First-principles data

| formula | system | theory | remark | energy of the transition state less that on the clean surface, both relative to the gas [eV] |
|---|---|---|---|---|
| reaction O2* → 2 O* on Si-terminated Mo3Si(110) precovered with 17.0 O per nm² | supercell area of 1.35 nm² | optB88-vdW//rev-vdW-DF2 | the same calculation in rev-vdW-DF2 missed its lab check on clean surfaces' barriers; the layer has a lower arrangement that the search missed; the surface itself rearranges; counts from the reactant's rearranged layer; the search may have missed a lower arrangement of the layer; may include a further rebuilding of the surface; the clean surface's value is doubtful | -0.06 |
| reaction Ru(acac)2(CO)2* → Ru(CH3C(O)CHC(CH2)O)(acac)(CO)2* + H* on Ru(10-15) precovered with 8.9 H per nm² | 1.69 nm² cell, acac: acetylacetonate | rev-vdW-DF2 | this method missed its lab check on clean surfaces' barriers; it binds differently on the clean surface | 1.16 |
| SiH3CH3* ⟶ SiH2CH3* + H* on a 7.6 nm⁻² F-precovered, Si-terminated PtSi(011) surface (b < a < c) | supercell area of 1.58 nm² | RPBE//rev-vdW-DF2 | the layer has a lower arrangement that the search missed; the saddle has no imaginary mode on a rigid slab; the surface itself rearranges; counts from the reactant's rearranged layer; the top may be too high, as its layer is in a higher form than the reactant's; may include a further rebuilding of the surface; it binds differently on the clean surface | 0.43 |
| the reaction MoO2(acac)2* → MoO(acac)2* + O* on Mo(110) precovered with 9.1 NH per nm² | 1.75 nm² cell, acac: acetylacetonate | r²SCAN+rVV10//rev-vdW-DF2 | the same calculation in rev-vdW-DF2 missed its lab check on clean surfaces' barriers; the layer has a lower arrangement that the search missed; the barrier may be too high, as the path starts above the reactants' lowest state; the layer rearranges into a higher form than its reference, and a lower one may exist; it binds differently on the clean surface | 3.34 |
| reaction Ni(EtCp)2* → Ni(cyclo[C(CHCH3)CHCHCHCH])(EtCp)* + H* on Ni/Si-terminated NiSi(111) precovered with 1.3 (EtCp) per nm² | supercell area of 1.54 nm² | r²SCAN+rVV10//rev-vdW-DF2 | the same calculation in rev-vdW-DF2 missed its lab check on clean surfaces' barriers; the clean surface's cell may differ in width | 0.04 |
| Si3H8* ⟶ SiH3SiH2SiH2* + H* on a 8.9 nm⁻² Cl-precovered, Si-terminated IrSi(011) surface (b < a < c) | supercell area of 1.57 nm² | RPBE//rev-vdW-DF2 | the saddle has no imaginary mode on a rigid slab; DFT didn't follow the whole path; it binds differently on the clean surface; the clean surface's value is doubtful | 1.01 |
| Al(CH3)2Cl* → Al(CH3)Cl* + CH3* on I-precovered, Al-terminated Al3Ta(110) (5.7 I/nm²) | supercell area of 1.4 nm² | optB88-vdW//rev-vdW-DF2 | the same calculation in rev-vdW-DF2 missed its lab check on clean surfaces' barriers; the surface itself rearranges; the saddle is mainly another motion than the bond's breaking; the clean surface's value is doubtful; it binds differently on the clean surface | 0.21 |
| the reaction H2O2* → 2 OH* on Rh(111) precovered with 11.9 O per nm² | 1.01 nm² cell | r²SCAN+rVV10//rev-vdW-DF2 | the same calculation in rev-vdW-DF2 missed its lab check on clean surfaces' barriers; the energy of spin polarization is rev-vdW-DF2's; the slab's lower magnetic state isn't used; the clean surface's value is doubtful | 0.45 |
| SiH3N(CH3)2* dissociation to SiH2N(CH3)2* + H* on the (111) face of Si-terminated NiSi2 carrying 7.8 CO per nm² | supercell area of 1.15 nm² | optB88-vdW//rev-vdW-DF2 | the same calculation in rev-vdW-DF2 missed its lab check on clean surfaces' barriers; the layer has a lower arrangement that the search missed; the layer is metastable; it binds differently on the clean surface | 0.66 |
| SiHCl3* → SiHCl2* + Cl* over Ni-terminated δ-phase Ni2Si(100) (setting b < a < c) carrying 22.9 Ni atoms nm⁻² | supercell area of 1.05 nm² | rev-vdW-DF2 | this method missed its lab check on clean surfaces' barriers; the saddle is mainly another motion than the bond's breaking; it binds differently on the clean surface | 0.54 |
| Ir(hfac)(CO)2(ads) → Ir(hfac)(CO)(ads) + CO(ads) on Ir(211) bearing 2.2 Si atoms per square nanometre | 1.82 nm² cell, hfac: hexafluoroacetylacetonate | RPBE//rev-vdW-DF2 | it binds differently on the clean surface | 0.97 |
| reaction SiH3CH3* → CH3* + SiH3* on Si-terminated C54-TiSi2(111) precovered with 8.8 Br per nm² | supercell area of 1.36 nm² | r²SCAN+rVV10//rev-vdW-DF2 | the same calculation in rev-vdW-DF2 missed its lab check on clean surfaces' barriers; the layer has a lower arrangement that the search missed; the surface itself rearranges; the search may have missed a lower arrangement of the layer; may include a further rebuilding of the surface; the layer is metastable; only an estimate, as no saddle converged; it binds differently on the clean surface | 1.75 |
| reaction Ni(CH2CHCH2)(Cp)* → Ni(CH2CHCH)(Cp)* + H* on Al/Ni-terminated NiAl(110) precovered with 22.4 Ni per nm² | supercell area of 0.94 nm² | rev-vdW-DF2 | this method missed its lab check on clean surfaces' barriers; the surface itself rearranges; the layer rearranges into a higher form than its reference, and a lower one may exist; the clean surface was searched harder than the layer; only an estimate, as no saddle converged; it binds differently on the clean surface | -2.97 |
| AlH(CH3)2* → AlH(CH3)* + CH3* on PF3-precovered (3.0 nm⁻²) Al/Rh-terminated RhAl(110) | supercell area of 1.01 nm² | RPBE//rev-vdW-DF2 | the layer rearranges into a higher form than its reference, and a lower one may exist; the clean surface's value is doubtful | 0.70 |
| Langmuir–Hinshelwood step NbF5* + Si* → NbF4* + SiF* on Si-precovered (13.7 Si per nm²), Si-terminated NbSi2(10-12) | supercell area of 1.53 nm² | rev-vdW-DF2 | this method missed its lab check on clean surfaces' barriers; the layer has a lower arrangement that the search missed; the surface itself rearranges | 0.03 |
| HI* dissociation into H* and I* on O-precovered, Si-terminated tetragonal WSi2(112) (14.5 O/nm²) | supercell area of 1.24 nm² | RPBE//rev-vdW-DF2 | the layer has a lower arrangement that the search missed; the barrier may be too high, as the path starts above the reactants' lowest state; the surface itself rearranges; the layer rearranges into a higher form than its reference, and a lower one may exist; may include a further rebuilding of the surface; the clean surface's value is doubtful | 2.23 |